{"formula": "Ti(NMe2)4 adsorbed on bare β-Si3N4(0001)", "case": "not dissociated, surface concentration 0.67E14 cm-2", "xc": "r2SCAN+rVV10", "remark": "the surface is metastable, as it has a lower form; at best metastable, as a reacted form is lower in r2SCAN+rVV10", "minimum Ti-N distance between adsorbate Ti and surface N [Å]": 2.05, "minimum N-Si distance between adsorbate N and surface Si [Å]": 1.86, "largest Δr(Ti–N) upon adsorption [Å]": 0.255, "largest Δr(C–N) upon adsorption [Å]": 0.048, "largest Δr(C–H) upon adsorption [Å]": -0.016}